Calculated properties

Task: estimate the rev-vdW-DF2 result for breakdown of CHOH already adsorbed on molybdenum (111) into CH* and OH* (remark: not checked against measurements).
Answer: reaction energy (each species adsorbed separately) -1.75 eV

Task: estimate the optB88-vdW//rev-vdW-DF2 result for the reaction Ti(N(CH3)2)2(NH)Cl2* → Ti(N(CH3)2)2(HCl)NCl* on N/Ti-terminated TiN(100) (remark: this method puts whole depositions too far uphill).
Answer: reaction energy (each species adsorbed separately) 1.72 eV

Q: What does optB88-vdW//rev-vdW-DF2 give for the reaction Ru(Me-amd)2(CO)2* → Ru(Me-amd)(CO)2* + Me-amd* on Ru(10-11) (Me-amd: N,N'-dimethylacetamidinate) (remark: this method puts whole depositions too far uphill)?
A: The reaction energy (each species adsorbed separately) is -1.12 eV.

Q: What does rev-vdW-DF2//r2SCAN+rVV10 give for the reaction Mo(C6H6)2 → Mo(C6H6)* + C6H6 at a full inhibitor layer of acetylacetone (enol) (bound by Hacac + OH* → C5H7O2* + H2O; 3.6 per nm²), less one molecule per cell, on amorphous Al2O3 with 7.2 OH per nm² (1.11 nm² cell) (remark: not checked against measurements; a structure isn't fully relaxed; one patch of a glass that a learned potential made; the slab has a lower form)?
A: The reaction energy (from the separated reactants to the separated products) is 1.96 eV.

Q: What does optB88-vdW//r2SCAN+rVV10 give for the reaction Ru(tmm)(CO)3 → Ru(tmm)(CO)2* + CO* (Ru(tmm)(CO)3 = tricarbonyl(trimethylenemethane)ruthenium) at a full inhibitor layer of methanethiol (bound by MeSH → CH3S* + ½ H2; 6.1 per nm²), less one molecule per cell, on bare Cu(111) (1.48 nm² cell) (remark: not checked against measurements; a spectator ligand has slipped on or left its metal; the inhibitors move aside, over an unknown barrier)?
A: The reaction energy (from the separated reactants to the adsorbed products) is 0.99 eV.

Task: estimate the r2SCAN+rVV10//rev-vdW-DF2 result for cyclo[CH(SiI3)CHCHCHCH]* → cyclo[CH(SiI2)CHCHCHCH]* + I* on the Si-terminated (110) surface of Mo3Si (remark: not checked against measurements).
Answer: reaction energy (each species adsorbed separately) -1.04 eV

Q: What does rev-vdW-DF2 give for the Ir(211) surface reaction Cp → cyclo[CCHCHCHCH] + H (all species adsorbed) (remark: not checked against measurements)?
A: The reaction energy (each species adsorbed separately) is 0.11 eV.

Q: What does RPBE//rev-vdW-DF2 give for the reaction Al(N(CH3)2)(EtCp)* → Al(EtCp)* + N(CH3)2* on Al/Co-terminated CoAl(110) (remark: this method puts whole depositions too far uphill)?
A: The reaction energy (each species adsorbed separately) is -0.28 eV.

Task: estimate the optB88-vdW//rev-vdW-DF2 result for the elementary step SiH3OC(CH3)(CHC(CH3)(O))* → SiH2OC(CH3)(CHC(CH3)(O))* + H* over the Rh(211) slab (remark: not checked against measurements; a lower, chelated state may have been missed).
Answer: reaction energy (each species adsorbed separately) -1.63 eV

Task: estimate the rev-vdW-DF2 result for the reaction Hf(N(CH3)2)2(NH)* → Hf(N(CH3)2)2* + NH* on Hf/N-terminated HfN(100) (remark: this method puts whole depositions too far uphill; the program warned about an electronic state).
Answer: reaction energy (each species adsorbed separately) 1.54 eV

Task: estimate the r2SCAN+rVV10//rev-vdW-DF2 result for SiCl2F(ads) → SiClF(ads) + Cl(ads) on NiSi(010) (Ni/Si termination, b < a < c) (remark: not checked against measurements).
Answer: reaction energy (each species adsorbed separately) -0.80 eV

Q: What does PBE0-D3(BJ) on r2SCAN+rVV10 geometries give for the reaction Hf-O + HF → Hf-F + H-O of one molecule with one Hf-O bond in HfO2 in the amorphous state (lowest-lying among such bonds considered) (remark: the same calculation in r2SCAN+rVV10 missed its lab check on reaction energies; a learned potential made the glass; the search is unsure in glasses with a metal; the attacked bond doesn't fully break)?
A: The reaction energy (from the free gas and the empty glass, negative if favourable) is -1.54 eV.

Task: estimate the rev-vdW-DF2 result for the reaction Ta(CH3)F4* → TaF4* + CH3* on Al-terminated Al3Ta(110) (remark: this method puts whole depositions too far uphill).
Answer: reaction energy (each species adsorbed separately) -0.13 eV

Q: What does r2SCAN+rVV10//rev-vdW-DF2 give for CH3N(CH2)CH2CH(CH3)O* dissociation to CH3CH(O)CH2N(CH2)CH2* + H* on Ni-terminated δ-Ni2Si(100) (cell axes ordered b < a < c) (remark: not checked against measurements)?
A: The reaction energy (each species adsorbed separately) is 0.19 eV.

Q: What does HSE06-D3(BJ)//r2SCAN+rVV10 give for the reaction Ge (second layer) + Si (top layer) → Ge (top layer) + Si (second layer) (direct exchange between the top two layers; the two bonded atoms swap places directly, with no adatom or vacancy to help) on H/Si(001)-(2×1) with ε∥ = +3.0% (periodic surface cell, 2.51 nm²) (remark: not checked against measurements)?
A: The reaction energy is 0.12 eV.

Q: What does RPBE//rev-vdW-DF2 give for breakdown of SiH2(CH3)2 already adsorbed on cobalt (0001) into SiH2CH3* and CH3* (remark: not checked against measurements)?
A: The reaction energy (each species adsorbed separately) is -0.71 eV.